DFT results

amorphous Ga2O3, O atom (bonded to 3 Ga; 2.44 Å from the defect) at an O vacancy with one H 2.6 Å away (charge -1; as H on metal; the missing O was bonded to 4 Ga; the metals nearest to the vacant site are Ga at 1.5 Å, Ga at 1.8 Å, Ga at 2.3 Å, Ga at 2.3 Å and Ga at 3.3 Å) by r2SCAN meta-GGA (remark: such values missed their lab check; a learned potential made the glass; metals trap two of the electrons) -> ¹⁷O NMR quadrupolar coupling parameter C_Q 7.45 MHz, asymmetry ηQ of the quadrupole coupling tensor 0.12